First-principles data

P63/mmc ScAl3C3(0001)/P63mc ZnO(0001)A junction by r2SCAN+rVV10 → W_sep 4.14 J/m2, shortest nearest-neighbor distance across the interface 1.99 angstrom, interface dipole (ID) -1.62 eV
P6322 Ni3N(0001)/R-3m NaHoS2(0001) junction by r2SCAN+rVV10 (remark: this method failed a lab check: work of separation) → W_sep 0.456 J/m2